Calculated properties

Formula & Space group & Functional & E_f [eV per atom] \\
\hline
TaZr2Ru4Ge2Si2 & Immm & DFT-r2SCAN & -0.64 \\
Ga3Al3N4P2 & P3m1 & PET-OMat-S (machine-learned potential) & -0.62 \\
ZrPdCuIn & F-43m & RPA@r2SCAN & -0.55 \\
SrWNiAs2 & I-4m2 & DFT-r2SCAN & -0.50 \\
TiMo3S2Se6 & P3m1 & r2SCAN+D3(BJ) & -0.90 \\
CsScMnBr6 & P312 & DFT-HSE06 & -1.82 \\
ordered Hf1.5Ti0.5BiAs & P-6m2 & PET-MAD-S 1.6 (machine-learned potential) & -0.72 \\
TaCu4Al5 & P4/mmm & DFT-r2SCAN & -0.20 \\